crystal; system; method; remark; result
gaseous BaF2; name: barium difluoride; ωB97M-V//ωB97X-D3(BJ); not checked against measurements; "vertical ionization energy 11.06 eV; adiabatic ionization energy 10.08 eV; electron affinity at the fixed neutral geometry 0.38 eV; adiabatic EA 0.44 eV; anion vertical electron detachment energy (VEDE) 0.50 eV"
gaseous Ti(tBu)Cl3; name: (tert-butyl)trichlorotitanium; r2SCAN-D4//ωB97X-D3(BJ); not checked against measurements; "vertical ionization energy 8.85 eV; electron affinity at the fixed neutral geometry 1.33 eV; adiabatic EA 1.86 eV; anion vertical electron detachment energy (VEDE) 2.16 eV"
gaseous RhCl(OH); name: chloro(hydroxo)rhodium; ωB97M-V//ωB97X-D3(BJ); not checked against measurements; "vertical ionization energy 10.04 eV; adiabatic ionization energy 9.80 eV; electron affinity at the fixed neutral geometry 2.45 eV; adiabatic EA 2.62 eV; anion vertical electron detachment energy (VEDE) 2.80 eV"
gaseous PH2(OEt); name: ethoxyphosphine; B2GP-PLYP-D3(BJ)//ωB97X-D3(BJ); not checked against measurements; "vertical ionization energy 9.79 eV; adiabatic ionization energy 8.62 eV"
gaseous IrO4; name: iridium tetroxide; CCSD(T)//ωB97X-D3(BJ); "not checked against measurements; a large triples correction"; "vertical ionization energy 9.61 eV; adiabatic ionization energy 9.75 eV; electron affinity at the fixed neutral geometry 2.73 eV; anion vertical electron detachment energy (VEDE) 3.14 eV"
gaseous PtH; name: platinum monohydride; B2GP-PLYP-D3(BJ)//ωB97X-D3(BJ); not checked against measurements; vertical ionization energy 9.38 eV
gaseous HfCl3(NiPr2); name: trichloro(diisopropylamido)hafnium; ωB97M-V//ωB97X-D3(BJ); not checked against measurements; "vertical ionization energy 8.74 eV; adiabatic ionization energy 8.23 eV; adiabatic EA 0.61 eV; anion vertical electron detachment energy (VEDE) 1.58 eV"
gaseous BMe2(iPr); name: isopropyldimethylborane; PBE0-D3(BJ)//ωB97X-D3(BJ); -; "vertical ionization energy 9.68 eV; adiabatic ionization energy 8.71 eV"
gaseous ZrF4(PMe3); name: tetrafluoro(trimethylphosphine)zirconium; r2SCAN-D4//ωB97X-D3(BJ); not checked against measurements; "vertical ionization energy 9.41 eV; adiabatic ionization energy 8.16 eV"
gaseous SbCl2(OEt); name: dichloro(ethoxo)antimony; r2SCAN-D4//ωB97X-D3(BJ); not checked against measurements; "vertical ionization energy 9.93 eV; adiabatic EA 1.53 eV; anion vertical electron detachment energy (VEDE) 3.14 eV"
gaseous SbMe2; name: dimethylantimony; CCSD(T)//ωB97X-D3(BJ); not checked against measurements; "vertical ionization energy 7.52 eV; adiabatic ionization energy 7.49 eV; electron affinity at the fixed neutral geometry 0.79 eV; adiabatic EA 0.90 eV; anion vertical electron detachment energy (VEDE) 0.88 eV"
gaseous SrMe2; name: dimethylstrontium; PBE0-D3(BJ)//ωB97X-D3(BJ); not checked against measurements; "vertical ionization energy 6.81 eV; adiabatic ionization energy 6.54 eV; electron affinity at the fixed neutral geometry 0.67 eV; adiabatic EA 0.74 eV; anion vertical electron detachment energy (VEDE) 0.76 eV"
gaseous GeBr3I; name: tribromoiodogermane; CCSD(T)//ωB97X-D3(BJ); -; vertical ionization energy 10.03 eV
gaseous YBr3; name: yttrium tribromide; B2GP-PLYP-D3(BJ)//ωB97X-D3(BJ); not checked against measurements; "vertical ionization energy 10.47 eV; adiabatic ionization energy 9.87 eV; electron affinity at the fixed neutral geometry 1.52 eV; adiabatic EA 1.65 eV; anion vertical electron detachment energy (VEDE) 1.75 eV"
gaseous TeMe(SiH3); name: methyl(silyl)tellurium; CCSD(T)//ωB97X-D3(BJ); not checked against measurements; "vertical ionization energy 8.22 eV; adiabatic ionization energy 8.03 eV; adiabatic electron affinity for forming the anion as weakly bound fragments 0.23 eV; VDE of the anion (dissociated into weakly bound fragments) 2.43 eV"
gaseous ZrEtCl3; name: trichloro(ethyl)zirconium; ωB97M-V//ωB97X-D3(BJ); not checked against measurements; "vertical ionization energy 9.83 eV; adiabatic ionization energy 8.97 eV; electron affinity at the fixed neutral geometry 0.67 eV; adiabatic EA 1.25 eV; anion vertical electron detachment energy (VEDE) 1.83 eV"
gaseous SnHEt2; name: diethylhydridotin; ωB97M-V//ωB97X-D3(BJ); not checked against measurements; "vertical ionization energy 7.31 eV; adiabatic ionization energy 6.49 eV; electron affinity at the fixed neutral geometry 1.04 eV; adiabatic EA 1.66 eV; anion vertical electron detachment energy (VEDE) 2.04 eV"
gaseous CoCp(CO)(PH3); name: carbonyl(cyclopentadienyl)(phosphine)cobalt; PBE0-D3(BJ)//ωB97X-D3(BJ); "not checked against measurements; the double hybrid and the other functionals disagree"; "vertical ionization energy 6.56 eV; adiabatic ionization energy 6.20 eV; adiabatic EA 0.41 eV"
gaseous POCl; name: chlorooxophosphorus; CCSD(T)//ωB97X-D3(BJ); not checked against measurements; "vertical ionization energy 11.27 eV; adiabatic ionization energy 11.03 eV; electron affinity at the fixed neutral geometry 0.96 eV; adiabatic EA 1.31 eV; anion vertical electron detachment energy (VEDE) 1.57 eV"
gaseous SiH3(NEtMe); name: (ethylmethylamino)silane; CCSD(T)//ωB97X-D3(BJ); not checked against measurements; "vertical ionization energy 8.49 eV; adiabatic ionization energy 8.03 eV"
gaseous Pd(OAc)2; name: bis(acetato)palladium; ωB97M-V//ωB97X-D3(BJ); not checked against measurements; "vertical ionization energy 9.63 eV; adiabatic ionization energy 9.51 eV; electron affinity at the fixed neutral geometry 0.83 eV; adiabatic EA 2.16 eV"
gaseous VO(OMe)2; name: dimethoxooxovanadium; ωB97M-V//ωB97X-D3(BJ); "not checked against measurements; unsure, as CCSD(T) disagrees"; "vertical ionization energy 8.61 eV; adiabatic ionization energy 8.27 eV"
gaseous AlCl2(SH); name: dichloro(sulfanyl)aluminium; PBE0-D3(BJ)//ωB97X-D3(BJ); not checked against measurements; "vertical ionization energy 10.49 eV; adiabatic ionization energy 9.99 eV; adiabatic EA 1.23 eV; anion vertical electron detachment energy (VEDE) 2.38 eV"
gaseous Ir(CO); name: carbonyliridium; CCSD(T)//ωB97X-D3(BJ); not checked against measurements; "vertical ionization energy 8.74 eV; adiabatic ionization energy 8.68 eV"
gaseous Mo(O2CH)2; name: bis(formato)molybdenum; CCSD(T)//ωB97X-D3(BJ); not checked against measurements; "vertical ionization energy 8.71 eV; adiabatic ionization energy 8.02 eV"
gaseous TiCp; name: (cyclopentadienyl)titanium; B2GP-PLYP-D3(BJ)//ωB97X-D3(BJ); "not checked against measurements; a ground state's spin is unsure"; "vertical ionization energy 5.58 eV; adiabatic ionization energy 5.52 eV; electron affinity at the fixed neutral geometry 0.33 eV; adiabatic EA 0.44 eV; anion vertical electron detachment energy (VEDE) 0.45 eV"
gaseous SiF(OMe)2; name: fluorodimethoxosilicon; B2GP-PLYP-D3(BJ)//ωB97X-D3(BJ); not checked against measurements; "vertical ionization energy 8.38 eV; adiabatic ionization energy 6.81 eV; electron affinity at the fixed neutral geometry 0.71 eV; adiabatic EA 1.59 eV; anion vertical electron detachment energy (VEDE) 2.48 eV"
gaseous GaMe2(OPh); name: dimethyl(phenoxo)gallium; B2GP-PLYP-D3(BJ)//ωB97X-D3(BJ); not checked against measurements; "vertical ionization energy 8.09 eV; adiabatic ionization energy 7.62 eV; adiabatic EA 0.40 eV; anion vertical electron detachment energy (VEDE) 1.47 eV"
gaseous ZrF4(PH3); name: tetrafluoro(phosphine)zirconium; PBE0-D3(BJ)//ωB97X-D3(BJ); not checked against measurements; "vertical ionization energy 11.41 eV; adiabatic ionisation energy (cation relaxes to weakly associated fragments) 9.59 eV; adiabatic EA 0.43 eV; anion vertical electron detachment energy (VEDE) 1.38 eV"
gaseous AsH3; name: arsine; CCSD(T)//ωB97X-D3(BJ); -; "vertical ionization energy 10.41 eV; adiabatic ionization energy 9.70 eV"
gaseous ZrCl4(OH2); name: aquatetrachlorozirconium; B2GP-PLYP-D3(BJ)//ωB97X-D3(BJ); not checked against measurements; "vertical ionization energy 11.23 eV; adiabatic ionization energy 10.15 eV; electron affinity at the fixed neutral geometry 0.77 eV; adiabatic EA 1.34 eV; anion vertical electron detachment energy (VEDE) 1.95 eV"
gaseous SiOF2; name: difluorooxosilicon; ωB97M-V//ωB97X-D3(BJ); -; "vertical ionization energy 12.13 eV; adiabatic ionization energy 11.54 eV"